Simulation summary

Task: estimate the r²SCAN+rVV10 result for H/Ag(111) with 20.8 H atoms nm⁻² adsorbed on the originally clean surface (0.86 nm² surface cell) (remark: a rebuilt layer, which a real surface needn't reach; from a provisional projection).
Answer: mean ICOHP of the intact back bonds to Ag before the modification (surface Ag bonded to 3 H of the added atoms) -0.63 eV and mean ICOHP of the intact back bonds to Ag after the modification (surface Ag bonded to 3 H of the added atoms) -0.48 eV